DFT results

[r²SCAN+rVV10] SrSnSeS (P4mm, #99): crystal density = 4.74 g/cc, E_compound − E_competing phases = 23 meV per atom, E_coh = 4.24 eV per atom
[r²SCAN] Ba[BO(OH)2]2 (C2/m, #12): crystal density = 3.02 g/cc, E_compound − E_competing phases = 32 meV per atom, E_coh = 5.18 eV per atom
[r²SCAN] RbCaIrH6 (P3m1, #156): crystal density = 4.14 g/cc, E_compound − E_competing phases = 29 meV per atom, E_coh = 3.21 eV per atom
[r²SCAN+rVV10] stannite Cu2CdGeSe4: crystal density = 5.73 g/cc, E_coh = 3.46 eV per atom; vs lab value: density = 5.45 g/cm³ (α, stannite type)
[r²SCAN+rVV10] PbTe (R-3m, #166): crystal density = 8.07 g/cc, E_compound − E_competing phases = 17 meV per atom, E_coh = 3.25 eV per atom; vs lab value: PbTe (Fm-3m): cohesive energy = 465 kJ/mol, or 2.41 eV per atom (heats of formation); PbTe (altaite, Fm-3m): density = 8.16 g/cm³ (293 K)
[r²SCAN+rVV10] NaCu6Se4 (R-3m, #166): crystal density = 6.27 g/cc, E_compound − E_competing phases = 45 meV per atom, E_coh = 3.63 eV per atom, total density of states (TDOS) at E_F = 0.34 per eV per atom
[r²SCAN+rVV10] Li2PtH4 (I4/mmm, #139): crystal density = 5.37 g/cc, E_compound − E_competing phases = 7 meV per atom, E_coh = 3.13 eV per atom
[r²SCAN] LiPt4Ga8 (Pm-3m, #221): crystal density = 10.48 g/cc, E_compound − E_competing phases = 6 meV per atom, E_coh = 4.26 eV per atom, total density of states (TDOS) at E_F = 0.32 per eV per atom
[GGA-PBE] Lu2IrH3I2 (P3m1): crystal density = 7.63 g/cc, E_compound − E_competing phases = 78 meV per atom, E_coh = 3.90 eV per atom, total density of states (TDOS) at E_F = 0.17 per eV per atom
[r²SCAN] MgBeS4 (P2_1, #4): crystal density = 2.61 g/cc, E_coh = 3.67 eV per atom
[r²SCAN+rVV10] Zr4NCl6 (P-3m1, #164): crystal density = 4.50 g/cc, E_compound − E_competing phases = 1 meV per atom, E_coh = 5.36 eV per atom, total density of states (TDOS) at E_F = 0.09 per eV per atom
[r²SCAN] YbNiN (P4_2/mmc, #131): crystal density = 9.75 g/cc, E_coh = 4.78 eV per atom, total density of states (TDOS) at E_F = 0.939 per eV per atom
[r²SCAN+rVV10] CsCdSbSe3 (Cc, #9): crystal density = 5.16 g/cc, E_compound − E_competing phases = 17 meV per atom, E_coh = 2.96 eV per atom
[r²SCAN+rVV10] Ba2Sr2SnTe5 (Imm2, #44): crystal density = 5.14 g/cc, E_coh = 4.11 eV per atom
[r²SCAN] ScHf2N (P63/mmc): crystal density = 9.77 g/cc, E_compound − E_competing phases = 157 meV per atom, E_coh = 6.33 eV per atom, total density of states (TDOS) at E_F = 0.75 per eV per atom
[r²SCAN] Ti3Ge2 (P4/mbm, #127): crystal density = 5.99 g/cc, E_coh = 5.05 eV per atom, total density of states (TDOS) at E_F = 0.774 per eV per atom